Simulation summary

Within r²SCAN, Sc5NpN6 in C2/m, monoclinic is found to have a DOS at EF of 0.18 per eV per atom.
Hf5In4Al in P4/mmm, tetragonal was studied in r²SCAN, where its DOS at EF equals 0.56 per eV per atom.
Sc4AuC2As in P-6m2, hexagonal was studied in r²SCAN, where its DOS at EF equals 0.56 per eV per atom.
Ta6Ga5 in P63/mmc, hexagonal was studied in r²SCAN, where its DOS at EF equals 0.46 per eV per atom.
Within r²SCAN, Ir9In5B4 in P-62m, hexagonal is found to have a DOS at EF of 0.34 per eV per atom.
Within r²SCAN, Zr6MoSb2 in P-62m, hexagonal is found to have a DOS at EF of 0.62 per eV per atom.
La2Pd4Pt2P in I4/mmm, tetragonal was studied in r²SCAN, where its DOS at EF equals 0.27 per eV per atom.
Within r²SCAN, Zr5Pt3 in P63/mcm, hexagonal is found to have a DOS at EF of 0.97 per eV per atom.